formula, system, functional, remark, result
wet-etch reaction in which liquid water breaks the Si-Si bond of silicon modeled as a SiH(SiH3)2-SiH3 cluster, "direct reaction in pure water with 4 more waters included explicitly, no intermediate adduct", LC-ωPBE-D3(BJ)/SMD//B3LYP-D4, this method missed its lab check; the change with temperature is unreliable, lg(k/s⁻¹) per bond from Eyring theory in pure H2O at 80 °C -12.1; lg(k/s⁻¹) per bond from Eyring theory in pure H2O at 160 °C -9.1
protonolysis reaction RuOF3I(g) + HI(g) → RuOF2I2(g) + HF(g), -, transition-state theory with Eckart tunneling on ωB97M-V//ωB97X-D3(BJ), this method missed its lab check on rates, base-10 logarithm of the high-pressure-limit probability of reaction per collision at 100 °C -10.3; base-10 logarithm of the high-pressure-limit probability of reaction per collision at 200 °C -9.1; base-10 logarithm of the high-pressure-limit probability of reaction per collision at 300 °C -8.2; base-10 logarithm of the high-pressure-limit probability of reaction per collision at 400 °C -7.6